Computed values

| Crystal | Symmetry | Case | Theory | Remark | Result |
|---|---|---|---|---|---|
| tetragonal CaCdO2 | No. 141 | La(Ca) | a hydrogen-like model (on r2SCAN's band mass) | a hydrogen-like estimate | deepest defect level from the nearest band edge (HSE06) 0.02 eV; HSE06 depth of the La donor level below the CBM 0.02 eV |
| orthorhombic BeTe2Zn | No. 33 | (210) slab | r2SCAN+rVV10 | - | specific surface energy 0.46 J/m² |
| Ca3PbO | P63/mmc | (10-11) surface | r2SCAN meta-GGA | may be polar | specific surface energy 0.91 J/m² |
| orthorhombic CaN7 | No. 69 | - | r2SCAN meta-GGA | - | density ρ 1.36 g cm⁻³; ΔE vs. competing phases 94 meV per atom; cohesion energy 4.61 eV atom⁻¹; N(EF) 0.36 per eV per atom |
| triclinic Cu2S7Th3 | No. 1 | - | r2SCAN meta-GGA | - | V/N 22.8 Å³ per atom |
| orthorhombic La2OTe2 | No. 62 | - | r2SCAN meta-GGA | - | bulk modulus B 48 GPa |
| orthorhombic I2O3Pb4 | No. 55 | - | r2SCAN+rVV10 | - | shear modulus 10 GPa; Young's modulus E 26 GPa |
| trigonal CaSi2Te6Y | No. 149 | (0001) slab | r2SCAN+rVV10 | - | E_vac − EF 6.11 eV |
| Nb11WSi11B | Amm2 | (120) surface | r2SCAN meta-GGA | - | specific surface energy 1.73 J/m² |
| Ta2O5 | C2/m | - | r2SCAN+rVV10 | - | bulk modulus B 71 GPa |
| HfW2B3 | Cmcm | (113) surface | r2SCAN meta-GGA | - | specific surface energy 2.72 J/m² |
| BaAuBi | P63/mmc | (0001) surface | r2SCAN+rVV10 | - | specific surface energy 0.84 J/m² |